Sc5Cl8 [C2/m]; r2SCAN+rVV10; shear modulus of elasticity 18.4 GPa; Young's modulus E 45.4 GPa; Poisson's ratio (μ) 0.23; ρ_calc 2.78 g/cm^3; bulk modulus (K) 26.7 GPa; elastic anisotropy index Aᵁ 1.1
Zr₃Fe₈Ga [#160]; DFT-r2SCAN; shear modulus of elasticity 73.3 GPa; Young's modulus E 187 GPa; Poisson's ratio (μ) 0.28; ρ_calc 7.63 g/cm^3; bulk modulus (K) 141 GPa; elastic anisotropy index Aᵁ 0.22